Relaxed structures from a DFT study of the gas-phase reaction MoH2Cp2 + SiH(OSiH3)3 → MoH(Si(OSiH3)3)Cp2 + H2; second reactant: a molecular model of a hydride, surface modeled: silica

They can include metastable forms and fragments. Learned potentials proposed many of the starting structures.

The reactants' complex (10 C, 22 H, 1 Mo, 3 O and 4 Si atoms, singlet), relaxed in ωB97X-D3(BJ):
40
pbc="F F F"
Mo 1.757 -0.429 -0.129
C 1.28 -2.471 -1.005
H 0.985 -2.628 -2.041
C 0.397 -2.296 0.094
H -0.688 -2.257 0.033
C 1.169 -2.157 1.279
H 0.769 -2.004 2.279
C 2.551 -2.254 0.937
H 3.386 -2.239 1.635
C 2.615 -2.455 -0.481
H 3.524 -2.606 -1.059
C 3.383 0.286 -1.468
H 4.06 -0.397 -1.977
C 3.609 0.885 -0.184
H 4.474 0.74 0.461
C 2.515 1.755 0.069
H 2.38 2.362 0.962
C 1.618 1.688 -1.029
H 0.683 2.236 -1.115
C 2.142 0.777 -1.994
H 1.708 0.554 -2.967
H 0.155 0.026 -0.256
H 1.361 0.182 1.377
Si -0.917 2.595 1.952
H 0.069 3.295 1.093
H -0.214 1.788 2.98
H -1.762 3.614 2.626
O -1.874 1.649 1.016
Si -2.443 0.129 0.985
H -1.631 -0.754 1.835
O -2.505 -0.403 -0.55
Si -1.962 -0.046 -2.058
H -1.292 1.275 -2.104
H -1.048 -1.108 -2.537
H -3.149 -0.005 -2.953
O -3.968 0.109 1.561
Si -5.445 0.134 0.84
H -6.445 0.537 1.858
H -5.788 -1.214 0.318
H -5.46 1.107 -0.283
